DFT results

At the r²SCAN+rVV10 level, antipolar orthorhombic (Pbca) ZrO2 with Be on 3.12% of the cation sites and compensating vacancies on 1.56% of the O sites (clamped to the polar phase's (001) plane at -2% biaxial strain, in its own lowest orientation, one quasi-random Zr31BeO63 cell) shows a mean Bader charge of Be of 1.76 e, a mean Bader charge of Zr of 2.69 e and a mean Bader charge of O of -1.35 e.
According to r²SCAN+rVV10, Be-substituted Pbca HfO₂ (antipolar orthorhombic), Be/(all cations) = 3.12%, compensating O vacancy site fraction = 1.56% (clamped to the polar phase's (001) plane at 0% biaxial strain, in its own lowest orientation, one quasi-random Hf31BeO63 cell) has a mean Bader charge of Be of 1.76 e, a mean Bader charge of Hf of 2.73 e and a mean Bader charge of O of -1.37 e.